Calculated properties

LaAuSb in P63/mmc, relaxed using the r2SCAN functional by r2SCAN + Boltzmann transport with a constant mean free path (remark: not checked against measurements; without dispersion, so weakly bound layers or chains may lie too far apart; its Fermi surface is small, so slight doping could change this greatly) -> transverse ordinary magnetoresistance Δρ/ρ0 (three-axis mean, B × mean free path = 100 T·nm) 14 %, transverse ordinary magnetoresistance Δρ/ρ0 (three-axis mean, B × mean free path = 1000 T·nm) 330 %, longitudinal Lorentz-force magnetoresistance Δρ/ρ0 (three-axis mean, B × mean free path = 100 T nm) 4.5 %, longitudinal Lorentz-force magnetoresistance Δρ/ρ0 (three-axis mean, B × mean free path = 1000 T nm) 25 %
ZrVP in Pnma, r2SCAN-optimized geometry with lattice parameters b < a < c by PBEsol + Boltzmann transport with a constant mean free path (remark: not checked against measurements) -> transverse ordinary magnetoresistance Δρ/ρ0 (three-axis mean, B × mean free path = 100 T·nm) 3.2 %, transverse ordinary magnetoresistance Δρ/ρ0 (three-axis mean, B × mean free path = 1000 T·nm) 86 %, longitudinal Lorentz-force magnetoresistance Δρ/ρ0 (three-axis mean, B × mean free path = 100 T nm) 1.4 %, longitudinal Lorentz-force magnetoresistance Δρ/ρ0 (three-axis mean, B × mean free path = 1000 T nm) 27 %
CaNi2As2 in I4/mmm, relaxed using the r2SCAN functional by LAK + Boltzmann transport with a constant mean free path (remark: not checked against measurements) -> transverse ordinary magnetoresistance Δρ/ρ0 (three-axis mean, B × mean free path = 100 T·nm) 0.73 %, transverse ordinary magnetoresistance Δρ/ρ0 (three-axis mean, B × mean free path = 1000 T·nm) 22 %, longitudinal Lorentz-force magnetoresistance Δρ/ρ0 (three-axis mean, B × mean free path = 100 T nm) 0.19 %, longitudinal Lorentz-force magnetoresistance Δρ/ρ0 (three-axis mean, B × mean free path = 1000 T nm) 7.1 %
Mo3Te4 in R-3, r2SCAN structure by PBEsol + Boltzmann transport with a constant mean free path (remark: not checked against measurements) -> transverse ordinary magnetoresistance Δρ/ρ0 (three-axis mean, B × mean free path = 100 T·nm) 5.5 %, transverse ordinary magnetoresistance Δρ/ρ0 (three-axis mean, B × mean free path = 1000 T·nm) 120 %, longitudinal Lorentz-force magnetoresistance Δρ/ρ0 (three-axis mean, B × mean free path = 100 T nm) 2.9 %, longitudinal Lorentz-force magnetoresistance Δρ/ρ0 (three-axis mean, B × mean free path = 1000 T nm) 43 %
BaPt5 in P6/mmm, relaxed using the r2SCAN functional by HSE06 + Boltzmann transport with a constant mean free path (remark: not checked against measurements) -> transverse ordinary magnetoresistance Δρ/ρ0 (three-axis mean, B × mean free path = 100 T·nm) 3.1 %, transverse ordinary magnetoresistance Δρ/ρ0 (three-axis mean, B × mean free path = 1000 T·nm) 56 %, longitudinal Lorentz-force magnetoresistance Δρ/ρ0 (three-axis mean, B × mean free path = 100 T nm) 1.3 %, longitudinal Lorentz-force magnetoresistance Δρ/ρ0 (three-axis mean, B × mean free path = 1000 T nm) 14 %
LiLaSn2 in Cmcm, r2SCAN structure, axes c < a < b by r2SCAN + Boltzmann transport with a constant mean free path (remark: not checked against measurements) -> transverse ordinary magnetoresistance Δρ/ρ0 (three-axis mean, B × mean free path = 100 T·nm) 3.8 %, transverse ordinary magnetoresistance Δρ/ρ0 (three-axis mean, B × mean free path = 1000 T·nm) 79 %, longitudinal Lorentz-force magnetoresistance Δρ/ρ0 (three-axis mean, B × mean free path = 100 T nm) 3.2 %, longitudinal Lorentz-force magnetoresistance Δρ/ρ0 (three-axis mean, B × mean free path = 1000 T nm) 44 %
YRhGa in Pnma, r2SCAN structure, axes b < a < c by PBEsol + Boltzmann transport with a constant mean free path (remark: not checked against measurements) -> transverse ordinary magnetoresistance Δρ/ρ0 (three-axis mean, B × mean free path = 100 T·nm) 3.3 %, transverse ordinary magnetoresistance Δρ/ρ0 (three-axis mean, B × mean free path = 1000 T·nm) 64 %, longitudinal Lorentz-force magnetoresistance Δρ/ρ0 (three-axis mean, B × mean free path = 100 T nm) 1.7 %, longitudinal Lorentz-force magnetoresistance Δρ/ρ0 (three-axis mean, B × mean free path = 1000 T nm) 29 %
YCoAl2 in Cmcm, r2SCAN-optimized geometry with lattice parameters a < c < b by LAK + Boltzmann transport with a constant mean free path (remark: not checked against measurements) -> transverse ordinary magnetoresistance Δρ/ρ0 (three-axis mean, B × mean free path = 100 T·nm) 1.5 %, transverse ordinary magnetoresistance Δρ/ρ0 (three-axis mean, B × mean free path = 1000 T·nm) 33 %, longitudinal Lorentz-force magnetoresistance Δρ/ρ0 (three-axis mean, B × mean free path = 100 T nm) 0.43 %, longitudinal Lorentz-force magnetoresistance Δρ/ρ0 (three-axis mean, B × mean free path = 1000 T nm) 12 %
EuGe2-type CaSi2 in P-3m1, r2SCAN structure by HSE06 + Boltzmann transport with a constant mean free path (remark: not checked against measurements) -> transverse ordinary magnetoresistance Δρ/ρ0 (three-axis mean, B × mean free path = 100 T·nm) 0.77 %, transverse ordinary magnetoresistance Δρ/ρ0 (three-axis mean, B × mean free path = 1000 T·nm) 42 %, longitudinal Lorentz-force magnetoresistance Δρ/ρ0 (three-axis mean, B × mean free path = 100 T nm) 0.21 %, longitudinal Lorentz-force magnetoresistance Δρ/ρ0 (three-axis mean, B × mean free path = 1000 T nm) 8.0 %
Mg2Ir5AlB2 in P4/mbm, r2SCAN structure by r2SCAN + Boltzmann transport with a constant mean free path (remark: not checked against measurements) -> transverse ordinary magnetoresistance Δρ/ρ0 (three-axis mean, B × mean free path = 100 T·nm) 4.8 %, transverse ordinary magnetoresistance Δρ/ρ0 (three-axis mean, B × mean free path = 1000 T·nm) 100 %, longitudinal Lorentz-force magnetoresistance Δρ/ρ0 (three-axis mean, B × mean free path = 100 T nm) 2.7 %, longitudinal Lorentz-force magnetoresistance Δρ/ρ0 (three-axis mean, B × mean free path = 1000 T nm) 52 %
PtTe in R-3m, r2SCAN structure by PBEsol + Boltzmann transport with a constant mean free path (remark: not checked against measurements; without dispersion, so weakly bound layers or chains may lie too far apart) -> transverse ordinary magnetoresistance Δρ/ρ0 (three-axis mean, B × mean free path = 100 T·nm) 0.82 %, transverse ordinary magnetoresistance Δρ/ρ0 (three-axis mean, B × mean free path = 1000 T·nm) 25 %, longitudinal Lorentz-force magnetoresistance Δρ/ρ0 (three-axis mean, B × mean free path = 100 T nm) 0.60 %, longitudinal Lorentz-force magnetoresistance Δρ/ρ0 (three-axis mean, B × mean free path = 1000 T nm) 22 %
AgMo6Te6 in C2/m, r2SCAN-relaxed structure, b < c < a by HSE06 + Boltzmann transport with a constant mean free path (remark: not checked against measurements; without dispersion, so weakly bound layers or chains may lie too far apart) -> transverse ordinary magnetoresistance Δρ/ρ0 (three-axis mean, B × mean free path = 100 T·nm) 0.54 %, transverse ordinary magnetoresistance Δρ/ρ0 (three-axis mean, B × mean free path = 1000 T·nm) 25 %, longitudinal Lorentz-force magnetoresistance Δρ/ρ0 (three-axis mean, B × mean free path = 100 T nm) 0.30 %, longitudinal Lorentz-force magnetoresistance Δρ/ρ0 (three-axis mean, B × mean free path = 1000 T nm) 12 %
ScPdSn in P-62c, r2SCAN structure by PBEsol + Boltzmann transport with a constant mean free path (remark: not checked against measurements) -> transverse ordinary magnetoresistance Δρ/ρ0 (three-axis mean, B × mean free path = 100 T·nm) 2.8 %, transverse ordinary magnetoresistance Δρ/ρ0 (three-axis mean, B × mean free path = 1000 T·nm) 67 %, longitudinal Lorentz-force magnetoresistance Δρ/ρ0 (three-axis mean, B × mean free path = 100 T nm) 0.84 %, longitudinal Lorentz-force magnetoresistance Δρ/ρ0 (three-axis mean, B × mean free path = 1000 T nm) 16 %
W2CoB2 in Immm, r2SCAN-relaxed structure, a < b < c by HSE06 + Boltzmann transport with a constant mean free path (remark: not checked against measurements) -> transverse ordinary magnetoresistance Δρ/ρ0 (three-axis mean, B × mean free path = 100 T·nm) 1.1 %, transverse ordinary magnetoresistance Δρ/ρ0 (three-axis mean, B × mean free path = 1000 T·nm) 36 %, longitudinal Lorentz-force magnetoresistance Δρ/ρ0 (three-axis mean, B × mean free path = 100 T nm) 0.43 %, longitudinal Lorentz-force magnetoresistance Δρ/ρ0 (three-axis mean, B × mean free path = 1000 T nm) 15 %
LiB in P63/mmc, relaxed using the r2SCAN functional by PBEsol + Boltzmann transport with a constant mean free path (remark: not checked against measurements; the lattice has imaginary phonons at 295 K in one or more functionals) -> transverse ordinary magnetoresistance Δρ/ρ0 (three-axis mean, B × mean free path = 100 T·nm) 1.5 %, transverse ordinary magnetoresistance Δρ/ρ0 (three-axis mean, B × mean free path = 1000 T·nm) 41 %, longitudinal Lorentz-force magnetoresistance Δρ/ρ0 (three-axis mean, B × mean free path = 100 T nm) 0.81 %, longitudinal Lorentz-force magnetoresistance Δρ/ρ0 (three-axis mean, B × mean free path = 1000 T nm) 14 %
LiSrGe2 in Pnma, r2SCAN structure, axes b < a < c by r2SCAN + Boltzmann transport with a constant mean free path (remark: not checked against measurements) -> transverse ordinary magnetoresistance Δρ/ρ0 (three-axis mean, B × mean free path = 100 T·nm) 0.73 %, transverse ordinary magnetoresistance Δρ/ρ0 (three-axis mean, B × mean free path = 1000 T·nm) 37 %, longitudinal Lorentz-force magnetoresistance Δρ/ρ0 (three-axis mean, B × mean free path = 100 T nm) 0.42 %, longitudinal Lorentz-force magnetoresistance Δρ/ρ0 (three-axis mean, B × mean free path = 1000 T nm) 13 %
C14 ZrOs2, relaxed using the r2SCAN functional by PBEsol + Boltzmann transport with a constant mean free path (remark: not checked against measurements) -> transverse ordinary magnetoresistance Δρ/ρ0 (three-axis mean, B × mean free path = 100 T·nm) 2.8 %, transverse ordinary magnetoresistance Δρ/ρ0 (three-axis mean, B × mean free path = 1000 T·nm) 75 %, longitudinal Lorentz-force magnetoresistance Δρ/ρ0 (three-axis mean, B × mean free path = 100 T nm) 1.4 %, longitudinal Lorentz-force magnetoresistance Δρ/ρ0 (three-axis mean, B × mean free path = 1000 T nm) 29 %
Zr5ZnSn3 in P63/mcm, r2SCAN structure by HSE06 + Boltzmann transport with a constant mean free path (remark: not checked against measurements) -> transverse ordinary magnetoresistance Δρ/ρ0 (three-axis mean, B × mean free path = 100 T·nm) 3.2 %, transverse ordinary magnetoresistance Δρ/ρ0 (three-axis mean, B × mean free path = 1000 T·nm) 78 %, longitudinal Lorentz-force magnetoresistance Δρ/ρ0 (three-axis mean, B × mean free path = 100 T nm) 1.8 %, longitudinal Lorentz-force magnetoresistance Δρ/ρ0 (three-axis mean, B × mean free path = 1000 T nm) 31 %
Li4Sr3Sb4 in Immm, r2SCAN-relaxed structure, a < b < c by PBEsol + Boltzmann transport with a constant mean free path (remark: not checked against measurements; without dispersion, so weakly bound layers or chains may lie too far apart) -> transverse ordinary magnetoresistance Δρ/ρ0 (three-axis mean, B × mean free path = 100 T·nm) 4.6 %, transverse ordinary magnetoresistance Δρ/ρ0 (three-axis mean, B × mean free path = 1000 T·nm) 130 %, longitudinal Lorentz-force magnetoresistance Δρ/ρ0 (three-axis mean, B × mean free path = 100 T nm) 1.2 %, longitudinal Lorentz-force magnetoresistance Δρ/ρ0 (three-axis mean, B × mean free path = 1000 T nm) 12 %
NaAu2 in Fd-3m, r2SCAN structure by r2SCAN + Boltzmann transport with a constant mean free path (remark: not checked against measurements) -> transverse ordinary magnetoresistance Δρ/ρ0 (three-axis mean, B × mean free path = 100 T·nm) 1.2 %, transverse ordinary magnetoresistance Δρ/ρ0 (three-axis mean, B × mean free path = 1000 T·nm) 43 %, longitudinal Lorentz-force magnetoresistance Δρ/ρ0 (three-axis mean, B × mean free path = 100 T nm) 0.51 %, longitudinal Lorentz-force magnetoresistance Δρ/ρ0 (three-axis mean, B × mean free path = 1000 T nm) 26 %
Ti5Ge3 in P63/mcm, relaxed using the r2SCAN functional by r2SCAN + Boltzmann transport with a constant mean free path (remark: not checked against measurements) -> transverse ordinary magnetoresistance Δρ/ρ0 (three-axis mean, B × mean free path = 100 T·nm) 1.3 %, transverse ordinary magnetoresistance Δρ/ρ0 (three-axis mean, B × mean free path = 1000 T·nm) 35 %, longitudinal Lorentz-force magnetoresistance Δρ/ρ0 (three-axis mean, B × mean free path = 100 T nm) 0.43 %, longitudinal Lorentz-force magnetoresistance Δρ/ρ0 (three-axis mean, B × mean free path = 1000 T nm) 10 %
MnP-type PtGe in Pnma, r2SCAN-optimized geometry with lattice parameters b < a < c by HSE06 + Boltzmann transport with a constant mean free path (remark: not checked against measurements) -> transverse ordinary magnetoresistance Δρ/ρ0 (three-axis mean, B × mean free path = 100 T·nm) 1.2 %, transverse ordinary magnetoresistance Δρ/ρ0 (three-axis mean, B × mean free path = 1000 T·nm) 35 %, longitudinal Lorentz-force magnetoresistance Δρ/ρ0 (three-axis mean, B × mean free path = 100 T nm) 0.45 %, longitudinal Lorentz-force magnetoresistance Δρ/ρ0 (three-axis mean, B × mean free path = 1000 T nm) 8.9 %
NaHg in Cmcm, r2SCAN structure, axes c < a < b by PBEsol + Boltzmann transport with a constant mean free path (remark: not checked against measurements) -> transverse ordinary magnetoresistance Δρ/ρ0 (three-axis mean, B × mean free path = 100 T·nm) 3.5 %, transverse ordinary magnetoresistance Δρ/ρ0 (three-axis mean, B × mean free path = 1000 T·nm) 70 %, longitudinal Lorentz-force magnetoresistance Δρ/ρ0 (three-axis mean, B × mean free path = 100 T nm) 1.7 %, longitudinal Lorentz-force magnetoresistance Δρ/ρ0 (three-axis mean, B × mean free path = 1000 T nm) 25 %
ThSi2-type YSi2, relaxed using the r2SCAN functional by r2SCAN with spin–orbit coupling + Boltzmann transport with a constant mean free path (remark: not checked against measurements) -> transverse ordinary magnetoresistance Δρ/ρ0 (three-axis mean, B × mean free path = 100 T·nm) 2.0 %, transverse ordinary magnetoresistance Δρ/ρ0 (three-axis mean, B × mean free path = 1000 T·nm) 65 %, longitudinal Lorentz-force magnetoresistance Δρ/ρ0 (three-axis mean, B × mean free path = 100 T nm) 1.3 %, longitudinal Lorentz-force magnetoresistance Δρ/ρ0 (three-axis mean, B × mean free path = 1000 T nm) 28 %